Ag2NbAsO6 [R32]
functional: r2SCAN
remark: doubtful: the cell and its end members may not have kept one structure
energy of mixing ΔE_mix (reference states: AgAsO3 and AgNbO3, both in space group R-3c): 29.07 meV atom⁻¹